Simulation summary

compound, space group, case, functional, mean atomic volume [Å3/atom]
Co3CuAl4, P2/m, +1.2% uniaxial strain along [001], mBEEF, 11.8
GaNi₅P, "P4/mmm, no. 123", (100) plane strained biaxially by -0.8%, HSE12, 11.1